DFT results

formula  symmetry  case  theory  electron work function [eV]
Y4Mg3Co2  P2/m  (100) face  r²SCAN+rVV10  3.1